Computed values

Crystal & Symmetry & System & Functional & Remark & Ionization potential [eV] & observed \\
\hline
Ga1 N2 Sc1 & Pmn2_1 & (100) slab, 6.7 Å thick & DFT-PBEsol & - & 4.6 & - \\
In1 O4 Sc1 Zn1 & R3m & (11-20) slab, 6.8 Å thick & DFT-PBEsol & - & 5.5 & - \\
Ge4 Si1 & C2/m & (100) slab, 11.5 Å thick hydrogen-passivated film & DFT (LDA) & - & 4.4 & - \\
β-gallium telluride & - & 2D slab, 4 layers thick & PBE+D3 & - & 4.6 & GaTe (C2/m): ionisation energy = 4.95 eV \\
Ga2TeSe & P63mc & sheet, 2 layers & PBE+D3 & doubtful & 4.8 & - \\
ScInGaN3 & P3m1 & (11-20) surface, 9.5 Å film & RPBE & - & 4.1 & - \\
1T-hafnium diselenide & - & 2D slab, 4 layers thick & DFT-PBE & - & 5.4 & - \\
wurtzite magnesium oxide & - & (11-20) slab, 13.2 Å thick & DFT-PBEsol & - & 5.7 & MgO (Fm-3m): ionisation energy = 6.7 eV (MIES) \\
As2 Hg1 O6 & P-31m & (11-20) slab, 5.0 Å thick & DFT-PBEsol & - & 7.1 & - \\
TiGe2O6 & C2 & (001) surface, 17.3 Å film & DFT-PBEsol & - & 8.4 & - \\
InAlO3 & P63/mmc & (10-10) surface, 5.6 Å film & PBE+D3 & - & 6.0 & - \\
As3 B1 In2 & Imm2 & (100) slab, 3.9 Å thick & RPBE & - & 4.9 & - \\
m-hafnium oxide & - & (010) slab, 5.2 Å thick & DFT (r2SCAN) & - & 4.1 & - \\
silver perrhenate (AgReO4) & I4_1/a & (001) slab, 11.6 Å thick & DFT-PBE & - & 7.4 & - \\
GaAl2P2As & Imm2 & (010) surface, 11.8 Å film & DFT-PBEsol & - & 5.3 & - \\
As2 Ga3 P1 & P3m1 & (11-20) slab, 7.9 Å thick & PBE0@PBE & - & 5.8 & - \\
As2 Ca1 Cd2 & P-3m1 & (11-20) slab, 4.5 Å thick & PW91 & - & 4.8 & - \\
Cd1 Sb4 Zn1 & F222 & (110) slab, 9.2 Å thick & DFT-PBE & - & 4.4 & - \\
Hf2 S6 Ti1 & C2/m & 2D slab, 1 layer thick & hybrid DFT (HSE06) & - & 6.7 & - \\
IGZO (InGaZnO4) & R3m & (11-20) slab, 5.0 Å thick & DFT-PBEsol & - & 5.9 & - \\
ScAlO3 perovskite & Pnma & (001) surface, 7.4 Å film & DFT-PBEsol & - & 6.5 & - \\
Bi2Te3 & R-3m & sheet, 1 layer & PBE+D3(BJ) & - & 5.4 & Bi2Te3 (R-3m): ionisation energy = 5.3 eV (photoemission threshold) \\
Be1 O2 Zn1 & I-42d & (110) slab, 9.0 Å thick & HSE06@PBE & - & 7.8 & - \\
AlN & Fm-3m & (001) surface, 12.2 Å film & hybrid DFT (HSE06) & - & 5.6 & AlN (P63mc): ionisation energy = 9.5 eV (air-exposed epitaxial film, unchanged after sputter and anneal, synchrotron ARUPS) \\
monoclinic GeP & C2/m & sheet, 2 layers & rev-vdW-DF2 & - & 5.2 & - \\
α-quartz silica & P3_221 & (0001) slab, 9.1 Å thick & MS2 & - & 8.5 & SiO2 (amorphous): ionisation energy = 9.4 eV \\
Cd1 S1 Se1 Zn1 & Pmc2_1 & (010) slab, 14.1 Å thick & DFT (LDA) & - & 5.9 & - \\
Al1 As1 Ga1 N1 & P3m1 & (11-20) slab, 3.6 Å thick & DFT-PBE & - & 5.4 & - \\
CdZnSeTe & P3m1 & (11-20) surface, 6.5 Å film & DFT-PBE & - & 5.6 & - \\
Ta2O5 & Cmmm & (010) surface, 19.7 Å film & HSE06@PBE & - & 6.8 & - \\
Ge1 Sn1 Te2 & R3m & (11-20) slab, 4.3 Å thick & DFT-PBEsol & - & 4.4 & - \\
Cd1 Se2 Zn1 & R3m & (11-20) slab, 10.3 Å thick & HSE06@PBE & - & 6.2 & - \\